Simulation summary

compound & symmetry & system & method & remark & result \\
\hline
tetragonal CaY$_3$Ag$_4$ & P4/mmm & neutral antisite Ag on the Y sublattice (AgY) (site 2 of 3), 32-atom cell & DFT (PBEsol) & - & electronic DOS in a window of about ±0.4 eV centered on the Fermi energy 0.703 states/eV per atom \\
monoclinic ScHf$_2$Zn$_9$ (100) surface & C2/m & 12.5 Å film & r2SCAN meta-GGA & - & theoretical VBM–CBM gap 0.00 eV \\
monoclinic WSeTe & C2/m & - & HLE17 & - & electronic DOS in a window of about ±0.2 eV centered on the Fermi energy 0.258 states/eV per atom \\
orthorhombic Hf$_2$N$_2$Se & Immm & - & DFT (PBEsol) & - & theoretical lowest direct band-gap energy E$_{dir}$ 1.828 eV \\
orthorhombic V$_6$MoWMn$_8$ & Fmmm & - & rMS-RPBEl & - & electronic DOS in a window of about ±0.4 eV centered on the Fermi energy 0.620 states/eV per atom \\
B4 MgS (11$\bar{2}$0) surface & - & 18.1 Å film & r²SCAN+D4 & - & electron affinity (EA) 2.66 eV \\
rhombohedral InGa$_3$P$_3$As (11$\bar{2}$0) surface & R3m & 5.9 Å film & HSE06 hybrid DFT & - & mean NN distance 2.388 angstrom; slab thickness between the outermost nuclei 4.886 angstrom; minimum interatomic distance 2.322 angstrom \\
B2 VRu & Pm$\bar{3}$m & substitutional Sb on the vanadium site ($\mathrm{Sb_{V}}$), 1 in 16 & r2SCAN meta-GGA & doubtful: the cells may be in different spin or electronic states, so their differences needn't come from the stated change & ΔE$_{sub}$ -0.31 eV \\